Simulation summary

the reaction Mo(N(CH3)2)4(g) + 8/3 SiH4(g) → Mo(s) + 8/3 SiH3N(CH3)2(g) + 2/3 N2(g) + 8/3 CH4(g) was studied in ωB97M-V with measured sublimation enthalpies (remark: this method missed its lab check), where its enthalpy of reaction at 298 K equals -5.08 eV.
the reaction Rh(C2H4)2(acac)(g) + 9/2 CH3CH(CH3)OH(g) → Rh(s) + Hacac(g) + 9/2 CH3C(CH3)O(g) + 4 CH4(g) (Hacac: acetylacetone (enol), acac: acetylacetonate) was studied in ωB97M(2) with measured sublimation enthalpies (remark: the same calculation in ωB97M-V missed its lab check), where its enthalpy of reaction at 298 K equals -1.74 eV.
the reaction Ir(acac)(CO)2(g) + 19/2 O3(g) → Ir(s) + 3 CO2(g) + 4 CO(g) + 19/2 O2(g) + 7/2 H2O(g) (acac: acetylacetonate) was studied in CCSD(T) with measured sublimation enthalpies, where its enthalpy of reaction at 298 K equals -32.88 eV.
the reaction Ru(acac)2(CO)2(g) + 2 BH3(g) → Ru(s) + 2 BH2OC(CH3)(CHC(CH3)(O))(g) + 1/2 C2H4(g) + CO2(g) (acac: acetylacetonate) was studied in ωB97M-V with measured sublimation enthalpies (remark: this method missed its lab check), where its enthalpy of reaction at 298 K equals -4.35 eV.